DFT results

r²SCAN+rVV10 run on Sb2Si3O9 [P63/m] finished: effective mass of electrons = 1.60 mₑ